Task: estimate the r2SCAN on r2SCAN+rVV10 geometries result for the reaction Ge-Se + H2O → Ge-OH + H-Se of one molecule with one Ge-Se bond in a-GeSe (one bond selected for low E_product, r = 2.4 Å, θ(Ge–Se–Ge) = 94°, nearest neighbors of attacked Ge: 4 Se, of leaving Se: 2 Ge) (remark: barely checked against measurements; a learned potential made the glass; probably about 0.2 eV too low, to judge by coupled cluster on molecules; a higher saddle may lie on the way).
Answer: transition-state energy relative to the gas-phase molecule and pristine glass 0.98 eV and E_a (from the molecule's lowest state next to the bond) 0.94 eV

Q: What does LAK with a full core hole on r2SCAN geometries give for an O atom (neighbours Ga at 1.82 Å (which has 4 O), Ga at 1.94 Å (3 O), Ga at 1.96 Å (5 O); 2.8 Å from the defect) at an O vacancy (charge 0; the missing O was bonded to 3 Ga; nearest metals Ga at 1.5 Å, Ga at 1.7 Å, Ga at 2.7 Å, Zn at 3.1 Å and Zn at 3.2 Å) in non-crystalline Ga-Zn oxide of metal composition Ga:Zn = 1:1 (convolved with a 1 eV broadening function, energies calibrated on the observed peak of ZnO) (remark: such values missed their lab check; a learned potential made the glass)?
A: The photon energy at which the O K-edge absorption cross section first reaches 0.25 Mb is 532.51 eV, the intensity-weighted mean energy of the O K-edge absorption (528–548 eV) is 538.73 eV, the 1st peak energy in O K-XANES (of 3 peaks) is 535.6 eV, the energy of the 2nd of 3 peaks in the O K-edge XANES is 540.2 eV and the O K-edge absorption peak energy (3rd of 3 peaks) is 547.2 eV.

Task: estimate the HSE06 result for an Au dopant on a Ga site in zinc-blende GaAs (F-43m, No. 216) (charge +1, spin 3/2, about C3v symmetry, nucleus: Ga with 4 As at 2.45 to 2.46 Å, 4.03 Å from the atom with the most spin, mean of 6 alike) (remark: the ground state is unsure; the isotropic part lacks core polarization).
Answer: principal value of A(⁶⁹Ga) closest to zero -8.57 MHz, ⁶⁹Ga principal hyperfine coupling constant (second largest in magnitude) -14.2 MHz and ⁶⁹Ga A-tensor eigenvalue of largest magnitude -14.6 MHz

Task: estimate the optB88-vdW//rev-vdW-DF2 result for N₂H₄(ads) on O-precovered Ru(10-15) with an O areal density of 8.9 × 10^14 cm⁻² (A = 1.35 nm²) (remark: the same calculation in rev-vdW-DF2 missed its lab check on clean surfaces; the layer rearranges into a higher form than its reference, and a lower one may exist; the search may have missed a lower arrangement of the layer).
Answer: binding energy to the surface (negative if bound) -2.23 eV and change in adsorption energy relative to the clean surface (positive = weaker binding) -0.23 eV